DFT results

| Crystal | Space group | Case | Functional | Remark | Result |
|---|---|---|---|---|---|
| trigonal Ca₃Hf₂PbO₉ | P-3m1, No. 164 | - | DFT (PBEsol) | - | wavenumber of the lowest-lying optical phonon at the Brillouin zone centre (negative if imaginary) -215.6 cm⁻¹; one-third of the trace of the high-frequency dielectric tensor 4.553; long-wavelength index of refraction (isotropic average) 2.134; birefringence (ne − no) 0.008 |
| KHI2 | P63/mmc | - | DFT (PBEsol) | - | volume 45.0 Å^3/atom |
| cubic Au₃Cu | Pm-3m, No. 221 | (110) in-plane biaxial strain of -2% | DFT (PBEsol) | - | strain energy per atom 6.289 meV/atom; mean in-plane normal stress in the tension-positive convention -3.374 GPa |
| monoclinic BeZnCdTe₃ | Cc, No. 9 | - | r2SCAN meta-GGA | - | theoretical energy gap 2.12 eV |
| Zn4SSe2Te | C2/m | - | r2SCAN+SOC | doubtful: it includes the strain energy of another functional's geometry | formation energy per atom -0.48 eV/atom |
| stannite-type Ag₂ZnGeS₄ | - | - | HSE06 hybrid DFT | - | wavenumber of the lowest-lying optical phonon at the Brillouin zone centre (negative if imaginary) 51.10 cm⁻¹ |
| tetragonal GaAl₂P₃ | I-4m2, No. 119 | - | mBEEF | - | volume 20.4 Å^3/atom |
| tetragonal Ga₂AlP₂As | I-4m2, No. 119 | (001) in-plane biaxial strain of -2.25% | r2SCAN+D3(BJ) | - | theoretical minimum direct band gap 2.013 eV |